Q: What does B3LYP-D4/C-PCM with no outer waters give for [Ni(C5HF6O2)(H2O)4]⁺ in aqueous solution (octahedral, triplet, ligand bound by 2 carbonyl O; ligand, in any protonation state: hexafluoroacetylacetonate)?
A: The bond length from Ni to the ligand's carbonyl O is 2.033 Å, the shortest nickel–water bond length is 2.088 angstrom and the maximum Ni–O(water) bond length is 2.098 angstrom.